Computed values

With r²SCAN, we obtain for C_{i} migration in tetragonal TiAl3 (titanium trialuminide) (I4/mmm) (rate-limiting transition state for 3D diffusion, C with 1 Ti and 3 Al neighbors) a shortest C-Ti distance of 1.86 Å, a shortest C-Al distance of 1.88 Å, a distance of C from the nearest ideal Al site of 1.41 Å and a length of C's hop of 2.78 Å.